Computed values

At the PBEsol level, Mn3Ni5 in Cmmm (-1% uniaxial strain along [010]) shows a maximum first-shell bond length around nickel of 2.589 Å and a mean lateral strain ε_lat of 0.375 %. According to r2SCAN, Cu4 Ni1 S7 Si2 in C2, No. 5 (at a pressure of 1.5 GPa) has a maximum first-shell bond length around nickel of 2.263 Å and a relative volume variation of -1.638 %.